First-principles data

[optB88-vdW on rev-vdW-DF2 geometries] bare Ni(111) surface, ordered monolayer of the alkyne C20H38 (R-C≡CH → RCC* + ½ H2, R = octadecyl), 5.5 molecules per nm², 2 per cell (remark: not checked against measurements): reaction energy per molecule (from the uncoated surface and the gas, negative if favourable) = -3.77 eV
[rev-vdW-DF2] unpassivated (110) face of rutile-structured TiO2, ordered monolayer of the carboxylic acid C12H22O2 (R-COOH → RCOO* + H*, R = undec-10-enyl, H* on a surface anion), 5.23 molecules per nm², 2 per cell (remark: not checked against measurements; sensitive to the slab's thickness; not every molecule is bonded to the surface; protons moved, so the layer isn't quite the equation's product): reaction energy per molecule (from the uncoated surface and the gas, negative if favourable) = -2.12 eV, reaction energy per area (from the uncoated surface and the gas, negative if favourable) = -11.1 eV/nm²